First-principles data

According to r2SCAN+rVV10, the band of the Ge-Si stretch of SiH2 bonded to Cl and Ge (mixed with the motion of the slab's own bonds; one mode per cell) at the reacting site after the step SiH3Cl(g) → SiH2Cl* + H* (at the two atoms of one dimer (bare Si and bare Ge)) on pristine Si(001)(2×1) (2.4 nm² cell) (remark: not checked against measurements; the product may have lower forms) has an out-of-plane IR intensity per cell of 0.3 km/mol.

At the rev-vdW-DF2 level, the band of the Si-O stretch of O bonded to Hf and Si (mixed with the Hf-O stretch of O bonded to Hf and Si; one mode per cell) at the reacting site before the step O-HfCl3* + H2Se → O-HfCl2(SeH)* + HCl (earlier: HfCl4 binds at O-H and loses Cl as HCl) on Q³ α-cristobalite SiO<sub>2</sub>(101) surface (4.9 SiOH nm⁻²) (1.6 nm² cell) (remark: not checked against measurements) shows an out-of-plane IR intensity per cell of 330 km/mol.

According to PBEsol, the band of the scissor of NH2 bonded to Si (3 modes per cell) at the reacting site before the step N-H* + Si(nPr)(OMe)3 → N-Si(nPr)(OMe)2* + MeOH on β-phase Si<sub>3</sub>N<sub>4</sub> (0001) surface with areal densities of 6.0 NH<sub>2</sub>/nm² and 6.0 NH/nm² (1.5 nm² cell) (remark: not checked against measurements; rough, from few k-points) has an in-plane infrared intensity I<sub>x</sub> + I<sub>y</sub> per cell of 29 km/mol.